DFT results

[r²SCAN] SmZn5 (P6/mmm): net magnetization = 0.97 Bohr magnetons per atom